Calculated properties

crystal, space group, theory, resistivity at 300 K [μΩ cm]
trigonal hafnium oxide (Hf2O), #162, r²SCAN, 35.2
NdPt3B, P4mm, GGA-PBEsol, 8.6
Pd5BiSe2, I4/mmm, r²SCAN, 41.0
Pr2ZnSb4, P-4m2, r²SCAN, 33.6
rhombohedral indium tin oxide (In3SnO6), #148, GGA-PBEsol, 15.3
hexagonal magnesium nickel silicide (MgNi3Si2), #194, GGA-PBEsol, 9.7
orthorhombic platinum rhodium germanide (Pt2RhGe), #69, GGA-PBEsol, 53.3
cubic intermetallic PmMg, #221, r²SCAN, 61.6
monoclinic intermetallic CsAu2Sn2, #12, r²SCAN, 29.4
tetragonal Sc5P4Se, #87, r²SCAN, 14.7
RuZn5, Immm, r²SCAN, 22.4
orthorhombic Ti5GeSi2, #63, r²SCAN, 51.0
monoclinic strontium rhodium silicide (SrRh4Si3), #11, r²SCAN, 32.5
Nb2InC MAX phase, -, r²SCAN, 24.2
InHf4N3, R3m, r²SCAN, 42.9
monoclinic intermetallic Th5Rh2, #15, GGA-PBEsol, 114.3